DFT results

Within PBEsol, ruthenium monosilicide [Pm-3m] (pure shear stress on the (123) plane in the [11-1] direction) (remark: the same calculation in r2SCAN missed its lab check; in r2SCAN an instability sets in before the peak) is found to have a theoretical shear strength at the first true-stress peak of 19.3 GPa.